Calculations on amorphous Nd0.6Ti0.4O1.7 on GaN with dielectric-dependent PBE0 (remark: a learned potential made the glass; 4f levels left out) yield a computed dielectric film band gap (E$_g$) of 5.193 eV.
With dielectric-dependent PBE0, we obtain for amorphous La0.7Zr0.3O1.65 on 4H-SiC (remark: a learned potential made the glass) a computed dielectric film band gap (E$_g$) of 5.467 eV.
With dielectric-dependent PBE0, we obtain for the a-Sn$_{0.9}$Mg$_{0.1}$O$_{1.9}$/GaN heterojunction (remark: a learned potential made the glass) a computed dielectric film band gap (E$_g$) of 3.169 eV.
With dielectric-dependent PBE0, we obtain for the a-Ge$_{0.6}$Mg$_{0.4}$O$_{1.6}$/4H-SiC heterojunction (remark: a learned potential made the glass) a computed dielectric film band gap (E$_g$) of 6.102 eV.
Calculations on the a-Ge$_{0.9}$Ca$_{0.1}$O$_{1.9}$/Si$_3$Ge heterojunction with dielectric-dependent PBE0 (remark: a learned potential made the glass; this method failed its lab check) yield a computed dielectric film band gap (E$_g$) of 6.386 eV.
With dielectric-dependent PBE0, we obtain for the a-BeSiO$_3$/4H-SiC heterojunction (remark: a learned potential made the glass) a computed dielectric film band gap (E$_g$) of 8.983 eV.
With dielectric-dependent PBE0, we obtain for the a-La$_{0.9}$Hf$_{0.1}$O$_{0.94}$N$_{0.4}$/Ge heterojunction (remark: a learned potential made the glass; this method failed its lab check) a computed dielectric film band gap (E$_g$) of 3.082 eV.
With dielectric-dependent PBE0, we obtain for the a-Zr$_{0.8}$Ta$_{0.2}$O$_{2.1}$/single-layer WSe$_2$ heterojunction (remark: a learned potential made the glass; this method failed its lab check) a computed dielectric film band gap (E$_g$) of 5.549 eV.
Calculations on the a-Ca$_{0.8}$La$_{0.2}$O$_{0.94}$N$_{0.1}$/single-layer MoS$_2$ heterojunction with dielectric-dependent PBE0 (remark: a learned potential made the glass; this method failed its lab check) yield a computed dielectric film band gap (E$_g$) of 3.184 eV.
With dielectric-dependent PBE0, we obtain for amorphous Zn0.6Sc0.4O1.03N0.11 on GaN (remark: a learned potential made the glass) a computed dielectric film band gap (E$_g$) of 3.680 eV.
With dielectric-dependent PBE0, we obtain for amorphous BaSiO3 on SiGe (remark: a learned potential made the glass; this method failed its lab check) a computed dielectric film band gap (E$_g$) of 6.904 eV.
With dielectric-dependent PBE0, we obtain for the a-Si$_{0.6}$P$_{0.4}$O$_{2.2}$/GaN heterojunction (remark: a learned potential made the glass) a computed dielectric film band gap (E$_g$) of 9.764 eV.
Calculations on the a-Si$_{0.6}$Al$_{0.4}$O$_{1.8}$/Si heterojunction with dielectric-dependent PBE0 (remark: a learned potential made the glass; this method failed its lab check) yield a computed dielectric film band gap (E$_g$) of 8.709 eV.
With dielectric-dependent PBE0, we obtain for the a-Hf$_{0.6}$Sc$_{0.4}$O$_{1.54}$N$_{0.17}$/GaN heterojunction (remark: a learned potential made the glass) a computed dielectric film band gap (E$_g$) of 5.082 eV.
With dielectric-dependent PBE0, we obtain for the a-Ga$_{0.8}$Si$_{0.2}$O$_{1.16}$N$_{0.29}$/GaAs heterojunction (remark: a learned potential made the glass; this method failed its lab check) a computed dielectric film band gap (E$_g$) of 4.349 eV.
With dielectric-dependent PBE0, we obtain for the a-Si$_{0.8}$Sm$_{0.2}$O$_{1.9}$/4H-SiC heterojunction (remark: a learned potential made the glass; 4f levels left out) a computed dielectric film band gap (E$_g$) of 8.193 eV.
With dielectric-dependent PBE0, we obtain for the a-AlO$_{1.29}$N$_{0.14}$/InP heterojunction (remark: a learned potential made the glass; this method failed its lab check) a computed dielectric film band gap (E$_g$) of 6.479 eV.
Calculations on the a-Nb$_2$Zr$_2$O$_9$/single-layer WSe$_2$ heterojunction with dielectric-dependent PBE0 (remark: a learned potential made the glass; this method failed its lab check) yield a computed dielectric film band gap (E$_g$) of 5.343 eV.
With dielectric-dependent PBE0, we obtain for the a-Sr$_{0.6}$Nd$_{0.4}$O$_{1.2}$/4H-SiC heterojunction (remark: a learned potential made the glass; 4f levels left out) a computed dielectric film band gap (E$_g$) of 4.479 eV.
Calculations on the a-Nb$_{0.5}$Si$_{0.5}$O$_{1.93}$N$_{0.21}$/GaN heterojunction with dielectric-dependent PBE0 (remark: a learned potential made the glass) yield a computed dielectric film band gap (E$_g$) of 5.528 eV.
Calculations on the a-Si$_{0.8}$Al$_{0.2}$O$_{0.76}$N$_{0.76}$/4H-SiC heterojunction with dielectric-dependent PBE0 (remark: a learned potential made the glass) yield a computed dielectric film band gap (E$_g$) of 6.112 eV.
Calculations on the a-Hf$_{0.8}$B$_{0.2}$O$_{1.9}$/GaN heterojunction with dielectric-dependent PBE0 (remark: a learned potential made the glass) yield a computed dielectric film band gap (E$_g$) of 6.321 eV.
With dielectric-dependent PBE0, we obtain for amorphous P0.8Nb0.2O2.5 on GaN (remark: a learned potential made the glass) a computed dielectric film band gap (E$_g$) of 6.856 eV.
With dielectric-dependent PBE0, we obtain for amorphous Ta0.9Al0.1O2.4 on Si (remark: a learned potential made the glass; this method failed its lab check) a computed dielectric film band gap (E$_g$) of 5.748 eV.
With dielectric-dependent PBE0, we obtain for amorphous Al0.6Nb0.4O1.9 on GaN (remark: a learned potential made the glass) a computed dielectric film band gap (E$_g$) of 6.285 eV.
With dielectric-dependent PBE0, we obtain for the a-Sm$_{0.7}$Si$_{0.3}$O$_{1.65}$/4H-SiC heterojunction (remark: a learned potential made the glass; 4f levels left out) a computed dielectric film band gap (E$_g$) of 6.104 eV.
With dielectric-dependent PBE0, we obtain for the a-Ti$_{0.6}$Tb$_{0.4}$O$_{1.8}$/4H-SiC heterojunction (remark: a learned potential made the glass; 4f levels left out) a computed dielectric film band gap (E$_g$) of 5.146 eV.
With dielectric-dependent PBE0, we obtain for the a-Y$_{0.7}$Mg$_{0.3}$O$_{1.35}$/GaN heterojunction (remark: a learned potential made the glass) a computed dielectric film band gap (E$_g$) of 5.642 eV.
Calculations on the a-Al$_{0.6}$Si$_{0.4}$O$_{1.7}$/single-layer WS$_2$ heterojunction with dielectric-dependent PBE0 (remark: a learned potential made the glass; this method failed its lab check) yield a computed dielectric film band gap (E$_g$) of 8.139 eV.
Calculations on amorphous Nb0.8Ti0.2O2.4 on Si with dielectric-dependent PBE0 (remark: a learned potential made the glass; this method failed its lab check) yield a computed dielectric film band gap (E$_g$) of 5.295 eV.
Calculations on the a-Be$_{0.6}$Zr$_{0.4}$O$_{1.4}$/GaN heterojunction with dielectric-dependent PBE0 (remark: a learned potential made the glass) yield a computed dielectric film band gap (E$_g$) of 6.448 eV.
Calculations on the a-MgO$_{0.61}$N$_{0.26}$/Si$_3$Ge heterojunction with dielectric-dependent PBE0 (remark: a learned potential made the glass; this method failed its lab check) yield a computed dielectric film band gap (E$_g$) of 3.254 eV.